Calculated properties

r2SCAN meta-GGA predicts that Zr2VRh5 in Pbam has a plasma frequency of 2.95 eV, an RMS Fermi velocity of 3.09 ×10⁵ m/s, a ρλ of 19.4 ×10⁻¹⁶ Ω m², a minimum plasma frequency of 2.71 eV, a largest intraband plasma frequency of 3.14 eV and a ρλ along the most favorable axis of 17.4 ×10⁻¹⁶ Ω m².
r2SCAN+rVV10 predicts that monoclinic C4H6O7Sr in P2_1, monoclinic has a theoretical minimum vertical gap between the valence and conduction bands of 5.23 eV.
r2SCAN meta-GGA gives rhombohedral Na3Ga(SO4)3 in R-3, rhombohedral a mh (∥ ab) of 15 m_e and a mh* (∥ c) of 39 m_e.
r2SCAN+U gives monoclinic RaLaCo2O5 in C2/m, monoclinic an E_f of -2.32 eV/atom.
r2SCAN meta-GGA predicts that KAgZrS3 in P21/m has an effective mass of electrons along the crystallographic b axis of 0.49 m_e, an effective electron mass at 2° to the a* axis of 1.5 m_e and an electron mass 2° off the c-axis of 4.5 m_e.
r2SCAN meta-GGA predicts that monoclinic Co3(N2H4)2(N3)6 in P2_1/c, monoclinic has a CBM effective mass of 11.00 m_e.
r2SCAN+rVV10 gives Tl2Pb3ZrSe6 in C2/m an occupation n_6s per Tl atom of 1.9, an occupied Tl 6s band center relative to the valence band maximum of -4.67 eV, an occupation n_6p per Tl atom of 1.1, an occupation n_6s per Pb atom of 1.9, an occupied Pb 6s band center relative to the valence band maximum of -7.76 eV and an occupation n_6p per Pb atom of 1.6.
r2SCAN meta-GGA gives orthorhombic NaCa2ReN4 in Pmn2_1, orthorhombic an E above hull of 0.0 meV per atom, a cohesive energy of the solid of 4.92 eV/atom, a density of 4.39 g/cm³ and a DFT+SOC formation energy of -0.923 eV/atom.
r2SCAN+rVV10 predicts that monoclinic C14H10N4O6 in P2_1/c, monoclinic has an occupation n_2p per N atom of 2.7 and an occupied N 2p band center relative to the valence band maximum of -7.10 eV.
r2SCAN meta-GGA predicts that tetragonal AgIn2Ga in P4/mmm, tetragonal has a bulk modulus of 58 GPa.
HSE06 hybrid DFT gives monoclinic AgNiF4 in P2_1/c, monoclinic a theoretical band gap Eg of 2.15 eV.
r2SCAN+rVV10 gives triclinic rhenium selenide sulfide in P-1, triclinic an effective electron mass at 23° to the a* axis of 0.50 m_e, a me* at 19° from b of 0.59 m_e and an effective electron mass at 19° to the ab-plane normal of 6.1 m_e.